Computed values

HSE run on orthorhombic Mg2PtPd3(010) surface (#65), thickness t = 12.1 Å (remark: doubtful: it includes the strain energy of another functional's geometry) finished: surface formation energy = 1.34 J m⁻²
BEEF-vdW run on rhombohedral CoCu6(0001) surface (#166), thickness t = 14.4 Å finished: magnetization M = 0.22 Bohr magnetons per atom
GGA-PBEsol run on trigonal ordered W0.25Mo0.75S0.25Se1.75 (#156), neutral Va_Se (site 2 of 7), supercell size: 36 atoms finished: calculated largest gap near E_F = 0.659 eV, calculated energy separation between the highest filled and lowest empty states = 0.659 eV
r²SCAN run on trigonal Sr3ScTi2O9 (#164), neutral Va_Sr (site 2 of 2), supercell size: 30 atoms finished: electronic density of states near the Fermi level (within about 0.4 eV) = 0.585 states/eV per atom
HSE run on Cd6ZnSe3Te4 (Cm), Sb substituting for Te (site 3 of 4), 8.33% Sb finished: calculated largest gap near E_F = 0.937 eV, calculated energy separation between the highest filled and lowest empty states = 0.000 eV
GGA-PBEsol run on monoclinic CrRh2Te4(001) surface (#12), thickness t = 11.8 Å finished: surface formation energy = 1.11 J m⁻²
MACE-MPA-0 (machine-learned potential) run on orthorhombic ordered Ga0.2Al0.8P0.4As0.6 (#44), neutral Va_P (next to 4 Al), relative to the pure elements, supercell of 30 atoms finished: energy of formation = 3.65 eV
HSE run on monoclinic Bi3InS6 (#8), Sb_Bi (site 3 of 3), substituted fraction x = 1/9 (remark: doubtful: it includes the strain energy of another functional's geometry) finished: substitution energy E_sub = 0.30 eV
HSE run on rhombohedral CaLa2Ir(11-20) surface (#166), thickness t = 6.2 Å finished: calculated band-gap energy = 0.00 eV
DFT-LDA run on monoclinic Mg3PdIn(110) surface (#12), thickness t = 8.3 Å (remark: doubtful: it includes the strain energy of another functional's geometry) finished: surface formation energy = 1.05 J m⁻²
r2SCAN+D3(BJ)-ATM+SOC run on tetragonal HfZrAg (#107) (remark: doubtful: it includes the strain energy of another functional's geometry) finished: formation energy per atom = -0.11 eV per atom
HSE run on hexagonal Zr4AuGaN2 (#187), neutral Va_Ga, supercell size: 32 atoms finished: electronic density of states near the Fermi level (within about 0.4 eV) = 0.422 states/eV per atom
r2SCAN+rVV10 run on monoclinic PtNb2Te6 (#12) finished: formation energy per atom = -0.47 eV per atom
GGA-PBEsol run on La3MoO6 (R-3), neutral Mo vacancy (site 1 of 2), 40-atom cell (remark: not the ground state; doubtful: two programs disagree under PBEsol) finished: net spin magnetic moment per cell = 6 Bohr magnetons
r²SCAN run on Pd7CuP2 (I4/mmm) (remark: doubtful) finished: electronic density of states near the Fermi level (within about 0.2 eV) = 0.482 states/eV per atom
GGA-PBEsol run on CoPt (P-3m1) finished: bulk modulus B = 258 GPa
GGA-PBEsol run on ZrNb2C3 (Immm), neutral C vacancy (site 1 of 2), 30-atom cell finished: electronic density of states near the Fermi level (within about 0.4 eV) = 0.311 states/eV per atom
r²SCAN run on triclinic La6Ge2AsTe3 (#2), neutral Va_Te (site 2 of 2), supercell size: 36 atoms finished: avg. 1NN radial relaxation around the defect (+ outward, − inward) = 0.023 angstrom, displacement d_max of the most displaced host atom = 0.042 angstrom
GGA-PBEsol run on MnSn4Te5 (I4), neutral Te vacancy (next to 1 Mn and 5 Sn), 30-atom cell (remark: not the ground state) finished: avg. 1NN radial relaxation around the defect (+ outward, − inward) = -0.601 angstrom, displacement d_max of the most displaced host atom = 3.079 angstrom
r²SCAN run on trigonal Hf2Ni4ZnAl (#164) finished: volume = 14.1 Å³ per atom
r²SCAN run on monoclinic Ru4Ir3RhCo6 (#6) finished: magnetization M = 0.92 Bohr magnetons per atom
PET-OMat-S (machine-learned potential) run on NiBi (Cmcm), (100) surface, 9.2 Å film finished: surface formation energy = 0.72 J m⁻²
r2SCAN+SOC run on PtIn2 (Fm-3m), (311) surface, 3.8 Å film (remark: doubtful: it includes the strain energy of another functional's geometry) finished: surface formation energy = 1.10 J m⁻²
GGA-PBEsol run on RbMgBO3 (P213), neutral Rb vacancy, 24-atom cell finished: net spin magnetic moment per cell = 1.001 Bohr magnetons, largest local spin magnetic moment μ_spin = 0.092 Bohr magnetons
HSE run on trigonal Cd2ZnSeTe2 (#156), Br_Se (next to 3 Cd and 1 Zn), substituted fraction x = 1/6 finished: calculated largest gap near E_F = 0.678 eV, calculated energy separation between the highest filled and lowest empty states = 0.000 eV
PET-OMat-S (machine-learned potential) run on RhCuSe4 (P2/m) finished: frequency of the lowest Γ-point optical mode (negative values denote imaginary frequencies) = 63.99 cm^-1
MACE-MPA-0 (machine-learned potential) run on monoclinic ZrNbO4(001) surface (#12), thickness t = 6.4 Å finished: surface formation energy = 0.55 J m⁻²
GGA-PBEsol run on cubic MgIrCuAl (#216), Pd_Ir, substituted fraction x = 1/8 (remark: doubtful) finished: electronic density of states near the Fermi level (within about 0.4 eV) = 0.371 states/eV per atom
v2-sregTM run on tetragonal VIr2(001) surface (#141), thickness t = 17.3 Å (remark: doubtful) finished: work function φ = 5.17 eV
r2SCAN+D3(BJ) run on TeI4 (P-1), Sb substituting for Te, 1 in 6 finished: calculated largest gap near E_F = 1.115 eV, calculated energy separation between the highest filled and lowest empty states = 0.000 eV
HSE12s+SOC run on monoclinic GaAlSSe2(010) surface (#9), thickness t = 5.7 Å finished: IP = 6.58 eV
GGA-PBEsol run on monoclinic Pd3Ni3Ag2Sn4 (#10), neutral Va_Ag (site 2 of 2), relative to the pure elements, supercell of 24 atoms finished: energy of formation = 0.44 eV